DFT results

Li4WO5 (space group P-1) / r2SCAN+U, harmonic / lowest q = 0 optical phonon wavenumber at the r2SCAN+U level (negative for an unstable mode) 71 cm⁻¹ / highest Γ-point phonon frequency without LO-TO splitting (r2SCAN+U) 841 cm⁻¹ / lowest phonon frequency at cell-doubling wave vectors (r2SCAN+U, negative if imaginary) 44 cm⁻¹ / largest imaginary phonon frequency (r2SCAN+U, reported as negative, 0 if none) 0 cm⁻¹ / maximum phonon frequency (r2SCAN+U) 860 cm⁻¹ / average phonon frequency (r2SCAN+U) 390 cm⁻¹